First-principles data

Q: What does hybrid DFT (HSE06) give for KNH₂ (P2₁/m)?
A: The calculated VBM–CBM gap is 3.7 eV.

Q: What does DD-r²SCANH with spin-orbit coupling give for 3R-LaCuO₂?
A: The calculated VBM–CBM gap is 4.5 eV.

Q: What does HSEsol give for K₂HfCl₆ (P3̄1m)?
A: The calculated VBM–CBM gap is 5.7 eV.

Task: estimate the DFT (r2SCAN) result for D022 TiAl₃.
Answer: calculated VBM–CBM gap 0.0 eV
Experimentally, TiAl3 (phase not stated) has a band gap of 0 eV (metallic, no gap).

Q: What does hybrid DFT (HSE06) give for Na₃GaP₂ (Ibam)?
A: The calculated VBM–CBM gap is 1.9 eV.

Task: estimate the hybrid DFT (HSE06) result for Sr₂PtHfO₆ (I4/m).
Answer: calculated VBM–CBM gap 3.5 eV

Q: What does hybrid DFT (HSE06) give for PdGeSe (Pca2₁)?
A: The calculated VBM–CBM gap is 0.0 eV.

Task: estimate the DFT (r2SCAN) result for Gd5Ru2O12 (C2/m).
Answer: calculated VBM–CBM gap 0.9 eV